DFT results

formula & space group & system & method & mean density of states in a window of roughly ±0.2 eV centred on E$_{F}$ [states/eV per atom] \\
\hline
tetragonal Al2 Ru3 W1(110) slab & No. 123 & 8.5 Å thick layer & r²SCAN & 0.564 \\
trigonal Nb2 Ru1(10$\bar{1}$0) slab & No. 164 & 15.6 Å thick layer & r2SCAN+SOC & 0.664 \\
orthorhombic Ir1 Si1 Zr1(100) slab & No. 62 & 13.0 Å thick layer & r2SCAN+SOC & 0.608 \\
rhombohedral As3 Bi1(0001) slab & No. 166 & 11.0 Å thick layer & v2-sregTM & 0.165 \\